{"formula": "MgZn2-type HfAl2", "case": "ε_biax = +2% in the (0001) plane", "xc": "AM05", "remark": "doubtful: the average over energy may be far from the value at the Fermi level itself, and can even change the other way", "electronic density of states near the Fermi level (within about 0.4 eV) [states/eV per atom]": 0.398}
{"formula": "HfMo2TiO8", "sg": "P2/m", "case": "+1.5% uniaxial strain along [001]", "xc": "GGA-PBEsol", "electronic density of states near the Fermi level (within about 0.4 eV) [states/eV per atom]": 0.451, "near-EF spin polarization [%]": 72.96, "max. atomic spin moment ms [μ_B]": 0.953, "strain-induced change in total energy [meV/atom]": 1.079, "σ_uniaxial (tensile > 0) [GPa]": 1.844}